Computed values

When Zn2Ni2O5 [Cmm2] is calculated with r2SCAN+U (remark: the magnetic order is undecided), the magnetic moment is 0.2 μB/atom.
When Ca3RuCu2 [P21/m] is calculated with r²SCAN, the magnetic moment is 0.0 μB/atom.
We ran r2SCAN+rVV10 on V2Te3 [No. 12] and found that its magnetic moment is 0.0 μB/atom.
When Ca9Nb7O24 [P-1] is calculated with r²SCAN, the magnetic moment is 0.0 μB/atom.
We ran r²SCAN on BaFe12O19 [No. 186] and found that its magnetic moment is 0.6 μB/atom. Measurements on BaFe12O19 (M-type hexaferrite, P63/mmc) find a saturation moment per atom of 0.625 μB (low temperature).
When YTi4N6 [No. 63] is calculated with r²SCAN, the magnetic moment is 0.0 μB/atom.
We ran r²SCAN on In2IrO5 [No. 15] and found that its magnetic moment is 0.0 μB/atom.
We ran r2SCAN+U on BaVF4 [No. 36] and found that its magnetic moment is 0.0 μB/atom.
We ran r²SCAN on MgCuAs [Pnma] and found that its magnetic moment is 0.0 μB/atom.
When BaAg2MnO6 [No. 11] is calculated with r²SCAN, the magnetic moment is 0.0 μB/atom.
When Ni2TeS2 [No. 1] is calculated with r2SCAN+rVV10 (remark: the magnetic order is undecided), the magnetic moment is 0.1 μB/atom.
We ran r2SCAN+rVV10 on TiWS4 [P63/mmc] and found that its magnetic moment is 0.0 μB/atom.